* BaSr3Pd (Pm-3m), Cs substituting for Ba, 1 in 8: DFT (r2SCAN) density of states within about 0.4 eV of the Fermi level 0.836 states/eV per atom
* TaTi$_{2}$Ni$_{3}$Al$_{18}$ (C2, #5): DFT (r2SCAN) density of states within about 0.4 eV of the Fermi level 0.367 states/eV per atom, energy of mixing from TiNiAl6 and TaNiAl6 in the C2 structure 0.723 meV/atom
* Ti$_{3}$Se (P1, #1), S incorporated on the Se sublattice, 1 in 8: optPBE-vdW density of states within about 0.4 eV of the Fermi level 0.901 states/eV per atom
* InFeMn2N (P4/mmm, tetragonal), neutral Fe_In, supercell of 30 atoms: DFT (r2SCAN) density of states within about 0.4 eV of the Fermi level 0.463 states/eV per atom, spin polarisation near the Fermi level -38.54 %, net spin moment of the cell 57.26 μB, largest spin moment on one atom 3.320 μB
* 6R-TaSe$_{2}$ (R3m, #160), Bi incorporated on the Se sublattice (site 1 of 4), 1 in 16: r2SCAN+D3(BJ) (remark: doubtful: the cells may differ in a second way, such as a distortion that only some of them made, so their differences needn't come from the stated change) density of states within about 0.4 eV of the Fermi level 0.518 states/eV per atom
* TiMoN (P4/nmm, #129): DFT (LDA) density of states within about 0.4 eV of the Fermi level 0.570 states/eV per atom
* Sc$_{2}$Zr$_{2}$BiAs (I4mm, #107), neutral Zr-on-Sc antisite defect (9-fold site), 30-atom cell: DFT (r2SCAN) density of states within about 0.4 eV of the Fermi level 0.798 states/eV per atom
* HfZr3NbN5 (Cm): OFR2 density of states within about 0.4 eV of the Fermi level 0.341 states/eV per atom
* Hf$_{4}$AlC$_{3}$ (P6$_{3}$/mmc, #194), neutral C vacancy (site 1 of 2), 48-atom cell: DFT-PBEsol density of states within about 0.4 eV of the Fermi level 0.271 states/eV per atom
* FeCo$_{3}$Ni$_{8}$ (P-31m, #162), Cu incorporated on the Ni sublattice (next to 3 Fe and 9 Ni), 1 in 24: r2SCAN+rVV10 density of states within about 0.4 eV of the Fermi level 0.905 states/eV per atom, spin polarisation near the Fermi level -66.67 %, net spin moment of the cell 41.02 μB, largest spin moment on one atom 3.094 μB
* Zr8Ga4BC3 (R-3m): HISS density of states within about 0.4 eV of the Fermi level 0.308 states/eV per atom
* Sc$_{4}$IrNiCu$_{2}$ (R-3m, #166), Pt incorporated on the Ni sublattice, 1 in 4: HSE12s density of states within about 0.4 eV of the Fermi level 0.535 states/eV per atom
* L12 TaCo$_{3}$ (Pm-3m, #221): vdW-DF-cx density of states within about 0.4 eV of the Fermi level 1.104 states/eV per atom
* PtNi3Si2 (P4mm), Al substituting for Si (next to 5 Ni and 4 Pt), 1 in 8: DFT (LDA) density of states within about 0.4 eV of the Fermi level 0.226 states/eV per atom
* Ti$_{3}$Ni (Imm2, #44), Pt incorporated on the Ni sublattice, 1 in 9: hybrid DFT (HSE06) density of states within about 0.4 eV of the Fermi level 0.739 states/eV per atom
* Cs$_{2}$MoBr$_{6}$ (Fm-3m, #225), Cl incorporated on the Br sublattice, 1 in 24: DFT-PBEsol density of states within about 0.4 eV of the Fermi level 0.417 states/eV per atom, spin polarisation near the Fermi level 99.41 %, net spin moment of the cell 8 μB, largest spin moment on one atom 1.531 μB